Calculated properties

Calculations on a Ca3PdCu(010) slab in P21/m, #11 (8.3 Å film) with HSE12s+SOC yield a computed band gap of 0.00 eV.